Calculated properties

| compound | symmetry | case | theory | remark | result |
|---|---|---|---|---|---|
| Al2Ga3In3As8 | Cm | Si-on-Al substitution (site 1 of 2), 1 in 6 | DFT-PBEsol | - | theoretical HOMO-LUMO gap 0.000 eV |
| RhCaF6 | R-3 | - | M08-HX | - | theoretical HOMO-LUMO gap 6.427 eV; maximum spin magnetic moment on a single atom 0.878 Bohr magnetons |
| Mo3WSe4Te4 | - | neutral Mo antisite on the Se site (site 3 of 4) in a sheet, 72-atom cell | DFT (r2SCAN) | - | theoretical HOMO-LUMO gap 0.186 eV |
| Ga9NAs8 | P31m | - | vdW-DF3-opt2 | - | theoretical HOMO-LUMO gap 0.000 eV |
| calcium orthovanadate (Ca3V2O8) | C2/m | Ge-on-vanadium substitution, 1 in 8 | RS-DDH | - | theoretical HOMO-LUMO gap 3.095 eV; net spin magnetisation per cell 1 Bohr magnetons; maximum spin magnetic moment on a single atom 0.774 Bohr magnetons |
| Hg2Cd3S4Te | Imm2 | neutral Li in an interstitial position, 30-atom cell | DFT-PBEsol | - | theoretical HOMO-LUMO gap 0.000 eV |
| rhombohedral barium bismuthate | - | Zr-on-Ba substitution, 1 in 8 | r2SCAN+SOC | - | theoretical HOMO-LUMO gap 0.000 eV |
| rock-salt lead sulphide | - | Ir-on-Pb substitution, 6.25% Ir | hybrid DFT (HSE06) | - | theoretical HOMO-LUMO gap 0.000 eV |
| La2W2O9 | P-1 | Rh substituting for W (6-fold site), 1 in 4 | r2SCAN+rVV10 | - | theoretical HOMO-LUMO gap 1.005 eV |
| In8P5As3 | P3m1 | Si-on-P substitution (site 5 of 5), 1 in 15 | DFT (r2SCAN) | - | theoretical HOMO-LUMO gap 0.000 eV |
| AlCrLa3S7 | P63 | neutral O in an interstitial position, 24-atom cell | hybrid DFT (HSE06) | - | theoretical HOMO-LUMO gap 1.812 eV; net spin magnetisation per cell 8 Bohr magnetons; maximum spin magnetic moment on a single atom 3.623 Bohr magnetons |
| Ga5In2As2Sb5 | P1 | Ge-on-Ga substitution (site 2 of 5), 1 in 10 | hybrid DFT (HSE06) | - | theoretical HOMO-LUMO gap 0.000 eV |
| Al2Ga2P3Sb | Amm2 | neutral P vacancy (site 2 of 2), 32-atom cell | DFT-PBEsol | - | theoretical HOMO-LUMO gap 0.000 eV |
| TlAg2NaSe2 | P-3m1 | - | DFT-PBEsol | - | theoretical HOMO-LUMO gap 0.000 eV |
| CrKCs2Br6 | Fm-3m | neutral Br vacancy, 30-atom cell | hybrid DFT (HSE06) | - | theoretical HOMO-LUMO gap 1.349 eV; net spin magnetisation per cell 10 Bohr magnetons; maximum spin magnetic moment on a single atom 3.621 Bohr magnetons |
| alpha-Ga2O3 | R-3c | Re substituting for Ga, 1 in 16 | r2SCAN+D3(BJ) | doubtful: the run may have ended in a false, metastable or unconverged electronic or spin state | theoretical HOMO-LUMO gap 0.000 eV |
| Bi4Ta2O11 | P-1 | Ge substituting for Bi (site 3 of 4), 1 in 8 | ωB97X | - | theoretical HOMO-LUMO gap 6.853 eV; net spin magnetisation per cell 1 Bohr magnetons; maximum spin magnetic moment on a single atom 0.371 Bohr magnetons |
| La6SiGe2Se3 | P-1 | P substituting for Ge, 1 in 6 | DFT (r2SCAN) | - | theoretical HOMO-LUMO gap 0.000 eV |
| SnBe2SiAs4 | I-4 | Bi-on-As substitution, 25% Bi | DFT (LDA) | - | theoretical HOMO-LUMO gap 0.139 eV |
| Al3Ga2InP6 | P3m1 | neutral Ga antisite on the P site (next to 4 Ga), 48-atom cell | DFT (LDA) | - | theoretical HOMO-LUMO gap 0.000 eV |
| Zn2Cd5STe6 | P1 | neutral Cd vacancy (site 4 of 5), 28-atom cell | hybrid DFT (HSE06) | doubtful: the run may have ended in a false, metastable or unconverged electronic or spin state | theoretical HOMO-LUMO gap 0.000 eV |
| ZnHg4Cd3Te8 | Pm | neutral Cd vacancy (site 2 of 3), 32-atom cell | DFT (LDA) | - | theoretical HOMO-LUMO gap 0.000 eV |
| Al2Ga4PSb5 | P3m1 | Ge-on-Ga substitution (site 4 of 4), 1 in 12 | sX-LDA | - | theoretical HOMO-LUMO gap 0.000 eV |
| Al5NP4 | I-4 | neutral Al vacancy (next to 4 P), 30-atom cell | LAK | - | theoretical HOMO-LUMO gap 0.743 eV |